Calculations on interstitial F at the basal ⟨a⟩ edge dislocation in hexagonal Ru (space group #194) (slip vector 1/3⟨11-20⟩, slip plane (0001), line sense along ⟨1-100⟩, linear defect density 1 per 9.3 Å) with GGA-PBEsol (remark: the same calculation in r2SCAN missed its lab check in other metals) yield a defect–dislocation binding energy, positive for attraction of 3.99 eV. Calculations on an O vacancy holding one H (charge 0; as H on metal; the missing O was bonded to 2 Ga and 1 Zn; nearest metals Zn at 1.6 Å, Ga at 1.8 Å, Zn at 3.0 Å, Ga at 3.0 Å and Zn at 3.4 Å) in a-GaZnO (Ga:Zn = 1:2) with r²SCAN (remark: not checked against measurements; a learned potential made the glass; this form is never the stable one in HSE06) yield an rms width of the whole ESR spectrum from In, Ga and H hyperfine coupling of 42.1 mT, a standard deviation σ of the entire In, Ga and H hyperfine pattern in ESR after removing the nucleus with the largest contribution of 1.0 mT and a participation ratio (PR) of the spin density as a fraction of a roughly 160-atom cell of 0.051. Calculations on interstitial H at the coincidence interface of Al-terminated θ-CuAl2(001) with two sheets of graphene (one solute in every 1.08 nm², 3:20 surface cells coincident, 15° twist, graphene lattice strained by 3.5% and -0.4%) with r2SCAN+rVV10 (remark: the same calculation in r2SCAN missed its lab check; an idealized interface, with no sites tried inside the graphene) yield a solute-induced change in the work of separation per solute atom in the Rice-Wang model, solute on the CuAl₂ side after fracture (negative = embrittling) of 0.05 eV and a change in Griffith work of interfacial separation due to the solute, per unit area, solute on the CuAl₂ free surface after cleavage of 0.01 J m⁻². Calculations on the 48 Ga atoms in a-InGaO (In:Ga = 1:2) (quenched, defect-free, sample ID 2) with LAK on r2SCAN geometries (remark: such values missed their lab check; a learned potential made the glass) yield a mean absolute C_Q(⁷¹Ga) (all sites) of 16.9 MHz, a mean absolute ⁷¹Ga C_Q of the 29 GaO4 sites of 17.0 MHz, a mean absolute ⁷¹Ga C_Q of the 14 GaO5 sites of 14.7 MHz and a mean absolute ⁷¹Ga C_Q of the 5 GaO6 sites of 22.4 MHz. Calculations on an O atom (bonded to 1 In, 1 Ga and 1 Zn; 2.77 Å from the defect) at interstitial H (charge -1; as H on metal; nearest metals In at 1.7 Å, Ga at 2.9 Å, In at 2.9 Å, Ga at 3.4 Å and Ga at 3.5 Å) in low-density a-InGaZnO₄ (ρ = 5.53 g/cm³) with r²SCAN (remark: not checked against measurements; a learned potential made the glass; usually not the lowest form at this charge; includes a lasting rearrangement of the glass; without the cell's charged background, about 0.2 eV higher per unit of positive charge; with the core hole its sign may differ) yield an O 1s binding energy shift in the initial-state approximation, relative to the O mean in the pristine film of -0.05 eV and an O 1s binding energy shift without final-state effects, relative to the same atom in the absence of the defect of -0.17 eV. Calculations on a Ga substitutional on Al in tetragonal CuAl₂ (space group #140) with RPBE + defect scattering theory (remark: not checked against measurements) yield a direction-averaged residual resistivity per atomic percent in the dilute limit of 0.304 μΩ cm per at.%. Calculations on a complex of a substitutional B impurity and a vacancy in cubic C (space group #227) (charge 0, spin 1/2, about Cs symmetry, nucleus: C with 4 C at 1.54 to 1.56 Å, 2.44 Å from the atom with the most spin, mean of 2 alike, the lower in isotropic coupling's size of 2 such) with DD-PBE0 on HSE06 geometries (remark: may be spin-contaminated) yield a ¹³C isotropic hyperfine parameter a_iso of 23.0 MHz, a ¹³C anisotropic hyperfine parameter b (A∥ = a + 2b) of 3.73 MHz and an atomic spin population (Voronoi partitioning) of 0.028 electrons. With r²SCAN, we obtain for an O atom (bonded to 2 In and 1 Zn; 2.51 Å from the defect) at an O vacancy (charge +2; the missing O was bonded to 2 In and 2 Ga; nearest metals Ga at 2.3 Å, In at 2.3 Å, Ga at 2.6 Å, In at 2.6 Å and In at 3.4 Å) in amorphous mixed oxide of indium, gallium and zinc in the atomic proportions 4:2:3 (remark: such values missed their lab check; a learned potential made the glass) a C_Q(¹⁷O) of 6.62 MHz and a η_Q of 0.26. With r2SCAN on r2SCAN+rVV10 geometries, we obtain for an O atom (bonded to C; O-C 1.14 Å; one of 2 alike) of intact adsorbed Ni(CO)4 on clean NiAl(110) surface (1.08 nm⁻² coverage) (remark: partly dissociated, with a bond stretched by over 18%; at best metastable, as a reacted form is lower) a Bader charge on O in the ground state of -1.12 e, a Bader charge of O with the core hole (hole charge included) of -0.72 e and a ΔN_Bader of the adsorbate (core-hole state minus ground state, overestimates charge transfer) of 0.89. With RPBE, we obtain for Zr_ad on Al/Zr-terminated P6/mmm-Zr₄Al₃(101̄1) (surface atoms displaced to the lowest-energy structure found in the as-cut cell) (remark: the same calculation in r2SCAN missed its lab check on pure metals' adatoms; its lowest form is Zr on Al's site plus Al adatom; uses lower magnetic states in which it wasn't relaxed) an energy barrier to migration parallel to [010] of 0.48 eV, a total activation energy of diffusion (E_form + E_mig) in the [010] direction, stoichiometric crystal at 300 °C of 1.41 eV, a diffusion barrier along [010] measured from the lowest-energy metastable state on the pathway of 0.16 eV, a migration barrier perpendicular to [010] of 1.65 eV, a Q_⊥ (E_f + E_m) for diffusion perpendicular to [010], stoichiometric crystal at 300 °C of 2.59 eV and a barrier height for diffusion across [010] (lowest metastable state on the path taken as zero) of 1.34 eV. Calculations on interstitial oxygen near the interface between amorphous HfO₂ and the underlying amorphous InGaZn₄O₇ (3.3 Å into the amorphous InGaZn4O7 from interface 1, bonded to 1 O + 2 Zn at charge 0, bonded to 1 Hf + 3 Zn at charge -2, Fermi level at the VBM of amorphous InGaZn4O7, against O2 molecules) with r²SCAN (remark: one site in one model; includes a wider rearrangement of the stack; the defect moves or rebonds away from this site; its depth differs with its charge; not checked against measurements) yield a defect formation energy E_f for q = -1 of 1.51 eV. Calculations on HI* + O* → OH* + I* on an Al/Co-terminated CoAl(110) slab with RPBE//rev-vdW-DF2 (remark: no saddle was found on the path) yield an E_a along the proposed path (from separately adsorbed reactants) of 0.14 eV. Calculations on an O atom (bonded to 4 Y at 2.21 to 2.25 Å; 1.3 Å into the amorphous Y2O3 from the interface) in a stack of a-Y₂O₃/a-SiO₂ stack with HSE06 ΔSCF (remark: atoms' shifts narrowly missed their lab check; one small model of the interface) yield an O 1s core-electron binding energy shift (ΔCEBE), with the a-Y₂O₃ interior average set to zero of 0.41 eV. Calculations on the reaction chain-C6* → CCCCC* + C* on Si-terminated MnP-type RhSi(011) (axes b < a < c) (chain-C6: a chain of bare carbon atoms) with rev-vdW-DF2 yield a C–C distance at the transition state (breaking bond) of 2.31 angstrom, an abs(ν_imag) at the TS, rigid slab of 155 cm⁻¹, a net Bader charge of the adsorbate at the transition state of -3.06 e and a ZPE(TS) − ZPE(reactant state) of -0.07 eV. Calculations on bis(ethylbenzene)molybdenum adsorbed on a full inhibitor layer of bis(dimethylamino)dimethylsilane (bound by SiMe2(NMe2)2 + H* → SiC4H12N* + C2H7N; 2.1 per nm²), less one molecule per cell, on non-crystalline SiO₂ with 4.1 surface OH groups per square nanometer (1.45 nm² supercell, gas pressure 10 Pa) with transition-state theory on HSE06-D3(BJ)//r2SCAN+rVV10 (remark: not checked against measurements; one patch of a glass that a learned potential made; the reference layer relaxed to a lower form; the slab has a lower form; with estimated vibrations) yield a log10(θ) at adsorption-desorption equilibrium for the intact molecule, 250 °C, reactions ignored of -5.5. With r²SCAN, we obtain for an ordered alloy with Sb on 1 of 4 As sites in GaAs (space group #216) (electrically neutral P4̄3m cell of Ga₄As₃Sb, shear loading along [112̄] on (111), fully relaxed apart from the imposed shear) a volume strain ε_V under 1.4% applied shear strain of 0.0 %, a volume strain ε_V under 3.5% applied shear strain of -0.1 %, a volume strain ε_V under 7% applied shear strain of -0.1 %, a volume strain ε_V under 10.5% applied shear strain of -0.2 %, a volume strain ε_V under 14% applied shear strain of -0.3 % and a volume strain ε_V under 17.5% applied shear strain of -0.5 %. With ωB97M-V//ωB97X-D3(BJ), we obtain for the gas-phase dissociation SiMe2(OMe)⁺ → SiMe(OMe)⁺ + CH3 (remark: not checked against measurements) a ΔE of dissociation at 0 K of 4.17 eV. Calculations on Mg at the coincidence interface of Rh(111) with Al-terminated α-Al2O3(0001) (one solute atom per 0.75 nm², matched at 3:1 surface cells, rotated by 30°, Al2O3 strained by -2.2% and -2.2%) with r²SCAN (remark: not checked against measurements; an idealized interface, with no sites tried inside the Al2O3; the cell's two interfaces act on each other across the thin layer; a lower structure may exist; a lower, rearranged form isn't counted; the host has moments that may be an artifact) yield a solute segregation energy to the lowest-energy site from a substitutional site in bulk Rh (negative if bound) of -0.42 eV. Calculations on thermal ALD of Al3Sc on Al/Sc-terminated Al3Sc(111) from ScCp3, then Al(CH3)3 (doses: 10 Pa for 2 s then 100 Pa for 10 s, with 5 s purges) with a mean-field microkinetic model on optB88-vdW//rev-vdW-DF2 (worse than guessing on published processes) (remark: this model missed its lab check; the precursor already loosens a ligand as it lands; the model has no sink for the precursor's carbon, so any that stays limits growth; no growth of Al3Sc, with solid C favoured; that may be false, as this functional puts deposition too far uphill; the co-reactant alone keeps depositing its own metal; not yet steady) yield a net Al GPC at 400 °C of 0.14 atoms/nm² and a net Sc GPC at 400 °C of 0.00 atoms/nm². Calculations on CCH₂CH₂CCCHCHC(a) → CCH₂CH₂C(a) + CCHCHC(a) on oxygen-precovered iridium (111) at 5.8 O nm⁻² (supercell area of 1.03 nm²) with harmonic transition-state theory on rev-vdW-DF2 (remark: this method missed its lab check on clean surfaces' barriers; the layer rearranges into a higher form than its reference, and a lower one may exist; the barrier may be too high, as the path starts above the reactants' lowest state) yield a log₁₀ of the forward rate constant k_f (s⁻¹) at 200 °C of -1.8, a log₁₀ of the forward rate constant k_f (s⁻¹) at 300 °C of 0.9 and a log₁₀ of the forward rate constant k_f (s⁻¹) at 400 °C of 2.8. With r²SCAN, we obtain for a twofold-coordinated N with a dangling bond (bonded to two Si) near the Si₄O₅N₂/Si(001) interface (4.6 Å into the amorphous Si4O5N2 from interface 2, total charge 0, reaction: N-H + H′2 → N-H′ + HH′) (remark: one path at one site in one model; not checked against measurements) a transition-state energy relative to the isolated neutral passivated site and gas-phase H₂ of 3.13 eV and a final-state energy relative to the isolated neutral passivated site and gas-phase H₂ of 0.06 eV. With ωB97M-V without VV10//ωB97X-D3(BJ), we obtain for gaseous Ir(OMe)2 (name: dimethoxoiridium) (remark: a ground state's spin is unsure) a net dipole moment of 2.13 D. Calculations on H on P's site in zinc-blende GaP (space group F-43m) with r2SCAN with HSE06 band edges (remark: a charge may not be stable) yield an E(0/-1) - E_VBM of 1.51 eV, an E_CBM - E(0/-1) of 0.75 eV, an E(-1/-2) - E_VBM of 1.73 eV and an E_CBM - E(-1/-2) of 0.53 eV. With RPBE//rev-vdW-DF2, we obtain for the reaction OH* → H* + O* on Al-terminated RuAl(100) (remark: not checked against measurements) a ΔE of reaction with adsorbates at infinite separation of 0.08 eV. Calculations on the Ga_Mo defect 2.4 Å beneath the Si-terminated (110) surface of Mo₃Si with rev-vdW-DF2 yield a height h of Ga above the top atoms of the bare surface of -2.43 angstrom, an off-center displacement of Ga of 0.09 angstrom, a shortest Ga–Si distance of 2.50 angstrom, a shortest Ga–Mo distance of 2.51 angstrom, a Ga Bader charge of 0.07 e and a maximum host-atom displacement of 0.12 angstrom. With r²SCAN, we obtain for Mg on Si's site next to a vacancy of N in β-Si3N4 (space group P63/m) (charge -1, on the N site with 3 Si at 1.73 Å, atom: N with 2 Si at 1.65 to 1.66 Å and 1 Mg at 1.94 Å, 1.9 Å from the defect) (remark: the vacancy's electrons may be shared out unevenly) a ground-state Bader charge of N of -2.29 e and a Δq_Bader(N) relative to the pristine bulk of 0.02 e. With HSE06 on r2SCAN+rVV10 geometries, we obtain for a free-standing (100) slab of polar orthorhombic (Pca21) HfO₂ with 6 cation layers (substitutions of 2 N for 3 O on both sides, 1 per 25 Å² cell on each, polar c-axis) (remark: not checked against measurements; the k-mesh can miss a band edge) a bulk-referenced electron affinity (average of the two surfaces) of 2.45 eV. Calculations on a Ga dangling bond backed by two As atoms and one O atom near the Al₂O₃ interface with the cation-terminated (001) face of In₀.₅Ga₀.₅As (0.5 Å into the In0.5Ga0.5As from interface 1, the upper cation-terminated (001) face of In0.5Ga0.5As against Al2O3, total charge +1, reaction: Ga-H + H in a bond of the channel → bare Ga + H2) with HISS (remark: one path at one site in one model; the bonds that change differ from those named; the reactants have a lower arrangement; not checked against measurements) yield a reactant-state energy relative to the separated neutral dangling bond, H₂ gas molecule and hole at the top of the In₀.₅Ga₀.₅As valence band of -0.82 eV. Calculations on a Zn atom (bonded to 4 O at 1.90 to 2.12 Å) in amorphous mixed oxide of indium, gallium and zinc in the atomic proportions 2:1:2 (quenched, defect-free, sample ID 2) with r2SCAN with semicore states (remark: such values missed their lab check; a learned potential made the glass) yield a ⁶⁷Zn NMR quadrupolar coupling parameter C_Q of -27.7 MHz. Calculations on the asymmetric 87° grain boundary (1 -1 4)/(-1 1 -1) in L10 TiAl with RPBE (remark: not checked against measurements; sensitive to the k-points) yield a grain-boundary energy γ_GB of 1.16 J m⁻². Calculations on the second intermediate in the aqueous cleavage of the Si-O bond of Si(OH)3-OSi(OH)3 (a cluster model of SiO2) by acid hydrolysis with H3O⁺ (4 further explicit waters, etchant at 1 mol/L, associative path; at this point: adduct) with ωB97M-V/SMD//B3LYP-D4 yield a Wiberg bond index of the Si–O bond to the leaving group of 0.41, a charge of the central Si in Knizia's intrinsic atomic orbital scheme of 1.89 e and an IAO atomic charge on the departing O atom of -0.87 e. Calculations on a surface Ti atom (bonded to 7 Si, and to Ga and C of the adsorbate; level with the adsorbate-free surface's top heavy atom) beside reacted GaMe3 (split into C2H6Ga (on Si and Ti) and CH3 (on Si and Ti)) on bare C54-phase TiSi₂(001) (0.64 nm⁻² coverage) with RPBE ΔSCF on r2SCAN+rVV10 geometries (remark: its lab check passed, but had no case like this; the thin slab distorts; the surface is metastable, as it has a lower form; other products may be lower) yield a Ti 2p3/2 core-level shift with respect to the substrate line of 0.57 eV.